Calculated properties

r2SCAN+U predicts that orthorhombic NaTiF$_{4}$ [Pbcn] (at 300 K) has a median speed of heat-carrying phonons along the highest-κ direction of 2.4 km/s and a median lifetime of heat-carrying phonons along the direction of highest thermal conductivity of 2.7 ps. r2SCAN+rVV10 gives rhombohedral CrSiSe$_{3}$ [R$\bar{3}$] (at 300 K) a median speed of heat-carrying phonons along the highest-κ direction of 2.4 km/s and a median lifetime of heat-carrying phonons along the direction of highest thermal conductivity of 38 ps.